Crystal & Symmetry & Case & Method & Remark & Result \\
\hline
BaRhSbO6 & P312, No. 149 & Rh-site Os (OsRh), 1 in 6 & PET-OMat-S (machine-learned potential) & - & substitution energy -1.8 eV \\
TaMoCuAl8 & Cm, No. 8 & neutral Al vacancy (VAl) (next to 8 Al, 1 Mo and 3 Ta), 33-atom cell, from the pure elements & r2SCAN+SOC & doubtful: it includes the strain energy of another functional's geometry & defect formation energy 2.4 eV \\
ordered PbS0.2Se0.6Te0.2 & I4mm, No. 107 & - & DFT (PBEsol) & doubtful: the gap is so narrow that the bands may be inverted & hole mass (harmonic mean over directions) 0.171 m_e \\
YCu2Si2(100) slab & I4/mmm, No. 139 & 3.9 Å film & DFT (PBEsol) & - & surface energy 1.8 J/m2 \\